DFT results

DFT-PBE gives MgZn$_{2}$O$_{3}$ (P3m1) a formation energy per atom of -1.8 eV/atom.

MACE-MPA-0 (machine-learned potential) predicts that ordered PtS$_{1.4}$Se$_{0.6}$ (P3m1) (ordering with P3m1 symmetry, 10% of pairs unlike) (remark: doubtful: it includes the strain energy of another functional's geometry) has an energy measured from that of the P3m1 ordering with an unlike-pair fraction of 20% of -4.501 meV per atom.